Computed values

- V5Mo4Zn [P4/mmm]: r2SCAN partial DOS of V 3d states at E_F per eV and V atom 0.73, partial DOS of Mo 4d states at E_F per eV and Mo atom 0.46, partial DOS of Zn 3d states at E_F per eV and Zn atom 0.021
- SmMnB4 [Pbam]: r2SCAN partial DOS of Sm 5d states at E_F per eV and Sm atom 0.22, partial DOS of Mn 3d states at E_F per eV and Mn atom 0.78, partial DOS of B 2p states at E_F per eV and B atom 0.12